At the r2SCAN+U level, monoclinic Ca2BiCrO6 in P21/m, monoclinic shows a rms displacement along one axis at 0 K (Ca) of 0.048 Å, a rms displacement along one axis at 0 K (Bi) of 0.026 Å, a rms displacement along one axis at 0 K (Cr) of 0.038 Å and a rms displacement along one axis at 0 K (O) of 0.058 Å.